Computed values

Task: estimate the r²SCAN+rVV10 result for the (101̄) facet of C₁₃H₁₄Cl₂N₂Pb (P2₁/m) (Pb-terminated, with 2 H beneath).
Answer: Pb surface-atom displacement along the outward normal, referenced to the slab center 0.03 Å

Q: What does r²SCAN give for the (111) facet of ordered CaZr₀.₅Ti₀.₅N₂ (P2/m) (terminated by 2 N, with Ca₂ZrTi beneath, from the bulk band edges)?
A: The electron affinity χ is 2.81 eV.